Calculated properties

bare W(110) versus amorphous SiO2 with 4.1 OH per nm², initial uptake of triethylaluminium after the inhibitor (dimethylamino)trimethylsilane (100 Pa; a full layer wherever it stays), precursor at 10 Pa / transition-state theory on optB88-vdW//r2SCAN+rVV10 (no better than guessing on published processes) (remark: r2SCAN+rVV10 missed its lab check on sticking probabilities; first steps on ideal surfaces, not a film's selectivity; one patch of a glass that a learned potential made; the slab has a lower form; this approach missed its lab check on selectivity; uptake on SiO2 may be too high; uptake on W(110) is rough) / orders of magnitude by which uptake on W(110) is faster than on SiO2 at 150 °C: 11.7 / orders of magnitude by which uptake on W(110) is faster than on SiO2 at 250 °C: 9.9